With r2SCAN meta-GGA, we obtain for Rb2MgSiTe4 in No. 121 (remark: doubtful) a direction-averaged hole mass m_h (harmonic mean) of 1.137 m₀.
With PBEsol+D3(BJ), we obtain for Na2GaF5 in P4/mmm (remark: doubtful) a direction-averaged hole mass m_h (harmonic mean) of 2.794 m₀.